Computed values

According to r2SCAN+rVV10, amorphous 44.2Y2O3·22.5Lu2O3·33.3HfO2 (remark: a learned potential made the glass) has an electronic contribution to the dielectric constant of 4.02 and a static dielectric constant κ of 19.1.
According to r2SCAN+rVV10, amorphous Sb42Te58 (remark: a learned potential made the glass) has an electronic contribution to the dielectric constant of 20.3 and a static dielectric constant κ of 60.4.
At the r2SCAN+rVV10 level, amorphous Si0.42Al0.23Zr0.23B0.12O0.838N0.658 (remark: a learned potential made the glass) shows an electronic contribution to the dielectric constant of 3.85 and a static dielectric constant κ of 10.9.
At the r2SCAN+rVV10 level, amorphous 75.1HfO2·15.6Al2O3·9.2SiO2 (remark: a learned potential made the glass) shows an electronic contribution to the dielectric constant of 3.84 and a static dielectric constant κ of 15.0.